Simulation summary

r2SCAN meta-GGA run on BaPt2Zn4 (P42/mnm), (100) surface, 7.9 Å film finished: density of states within about 0.2 eV of the Fermi level = 0.345 states/eV per atom
r2SCAN+rVV10 run on hexagonal Nb2CuAl3 (P63/mmc, hexagonal) finished: density of states within about 0.4 eV of the Fermi level = 0.312 states/eV per atom